First-principles data

Q: What does RPBE give for an isolated sheet of molybdenum diselenide (MoSe2)?
A: The lowest zone-center optical phonon frequency (negative if imaginary) is 153.1 cm-1.

Task: estimate the GGA-PBEsol result for indium phosphide (InP) (-1.5% isotropic strain within the (001) plane).
Answer: D_calc 4.855 g cm⁻³, nearest-neighbor distance averaged over all atoms 2.530 Å, min. P–1NN distance 2.530 Å, longest center-to-vertex distance in the P coordination polyhedron 2.530 Å and relative change in the (001) interplanar spacing 1.659 %
As measured, unstrained InP (cubic, F-43m) has a density of 4.81 g/cm³ (300 K).

Q: What does rSCAN give for AlB2-type zirconium diboride (-1.2% isotropic strain within the (0001) plane)?
A: The average DOS within approximately ±0.2 eV of the Fermi level is 0.096 states/eV per atom, the strain energy E_s is 5.360 meV atom⁻¹ and the average in-plane normal stress (+ tensile, − compressive) is -7.055 GPa.

Q: What does GGA-PBE give for MgZrAgTl [F-43m]?
A: The DOS at the Fermi level is 0.429 states/eV per atom, the Fermi-surface average of v_F is 4.118 10⁵ m/s, the shear modulus (VRH average) is 28.56 GPa, the VRH Young's modulus is 76.30 GPa, the elastic stiffness c11 is 101.0 GPa and the elastic stiffness c12 is 65.83 GPa.